Calculated properties

Calculations on a neutral Zr-on-Mg antisite in Mg3Hf3Zr in P63/m (28-atom cell) with HSE06 yield a N(E) within ~0.4 eV of E_F of 0.639 states/eV per atom.

With PBEsol, we obtain for neutral H in an interstitial position in B1 YSe (simulation box of 32 atoms) a N(E) within ~0.4 eV of E_F of 0.483 states/eV per atom.

With r2SCAN+D3(BJ)-ATM, we obtain for a Mg-for-Li substitution in LiCs2PO4 in Cmc2_1, No. 36 (1/4 substitution) (remark: doubtful: it includes the strain energy of another functional's geometry) a substitution energy E_sub of 1.95 eV.

Calculations on PdZn3 intermetallic in I4/mmm, No. 139 with optB88-vdW yield a N(E) within ~0.2 eV of E_F of 0.219 states/eV per atom and an average electron speed at the Fermi level of 10.66 10⁵ m/s.

With r2SCAN, we obtain for Ir substituting for Hf (10-fold site) in Hf3Te2 in I4/mmm (1 in 15) a N(E) within ~0.4 eV of E_F of 0.482 states/eV per atom.

Calculations on niobium tungsten aluminum nitride (NbW4AlN6) in P3m1, No. 156 with r2SCAN yield a lattice constant a of 2.977 Å and a c lattice constant of 18.33 Å.

Calculations on the (100) surface of ThZn4 in I4/mmm (4.2 Å film) with HSE06 yield a calculated E_g of 0.00 eV.

With SOGGA11, we obtain for SnAl2IBr5 in P1, No. 1 an orientationally averaged effective hole mass (harmonic average) of 1.539 m0.